Q: What does HSE06 on r2SCAN geometries give for an O atom (bonded to 2 In and 1 Zn; 2.64 Å from the defect) at interstitial H (charge +1; as a hydroxyl; nearest metals Ga at 2.5 Å, Zn at 2.7 Å, Zn at 2.7 Å, In at 2.8 Å and Zn at 2.8 Å) in a-InGaZnO₄ cooled at a rate of 3 × 10¹² K/s (remark: such values missed their lab check; a learned potential made the glass)?
A: The ¹⁷O quadrupolar coupling constant C_Q is 5.08 MHz.